## cubic MnZrF6 (Fm-3m), +1% biaxial strain in the (001) plane
HSE results
ρ_calc: 3.022 g/cc
average nearest-neighbor distance ⟨dNN⟩: 2.025 Å
shortest F nearest-neighbour distance: 2.010 Å
d_max from F to its first coordination shell: 2.152 Å
relative change in the (001) interplanar spacing: -0.345 %
measured: unstrained MnZrF6 (cubic, ordered ReO3 type, Fm-3m): density 3.177 g/cm³ (X-ray density)